Simulation summary

Na4Fe(As3O9)2·4H2O [P-1] was studied in r2SCAN+U, where its computed min. direct gap equals 1.55 eV.
chalcopyrite ZnSnP₂ was studied in HSE, where its computed min. direct gap equals 1.73 eV. Experimentally, ZnSnP2 (I-42d) has a band gap of 1.45 eV (298 K).
zinc-blende CdS [F4̄3m, no. 216] was studied in HSE, where its computed min. direct gap equals 2.11 eV and its computed band gap in the presence of spin-orbit coupling equals 2.08 eV. When it is measured, the band gap is 2.42 eV (sphalerite, 298 K).
Within HSEsol, ZnGaPS [R3m, no. 160] is found to have a computed min. direct gap of 2.78 eV, a computed band gap in the presence of spin-orbit coupling of 2.65 eV, a mass density of 4.18 g/cm³ and a formation energy ΔE_cp relative to the most competing phases of 28 meV/atom.
Sr₂Sn [Pnma, no. 62] was studied in r²SCAN, where its computed min. direct gap equals 0.52 eV.
InAl2N3 [Cmc21] was studied in HSEsol, where its computed min. direct gap equals 3.61 eV, its computed band gap in the presence of spin-orbit coupling equals 3.61 eV, its mass density equals 5.02 g/cm³ and its formation energy ΔE_cp relative to the most competing phases equals 5 meV/atom.
Na₂Mg₃F₈ [Cmcm, no. 63] was studied in HSE, where its computed min. direct gap equals 8.57 eV.
Within HSE, Zn₂TeS [R3m, no. 160] is found to have a computed min. direct gap of 1.29 eV.
Within HSE, ZrGeTe₄ [Cmc2₁, no. 36] is found to have a computed min. direct gap of 0.74 eV.
Within HSE, LiBeAs [P4/nmm, no. 129] is found to have a computed min. direct gap of 1.92 eV and a computed band gap in the presence of spin-orbit coupling of 1.48 eV.
Within HSE, Ba₃SnN [P2₁/c, no. 14] is found to have a computed min. direct gap of 0.45 eV, a mass density of 5.33 g/cm³ and a formation energy ΔE_cp relative to the most competing phases of 49 meV/atom.
Within HSE, AgZnInS₃ [Cm, no. 8] is found to have a computed min. direct gap of 1.58 eV.